MnTaV (Imma) / DFT-PBEsol / ΔEf: -0.26 eV atom⁻¹